{"compound": "Si_i near the SiO₂/Si₃N₄ interface", "system": "0.5 Å into amorphous SiO₂ from interface 1, bonded to 1 N + 3 O at charge +2 and to 1 O + 1 Si at charge -1", "method": "TASK", "remark": "one site in one model; shallow levels aren't counted; includes a wider rearrangement of the stack; probably a metastable form; the defect moves or rebonds away from this site", "stable charge state at the a-Si₃N₄ VBM [e]": 2}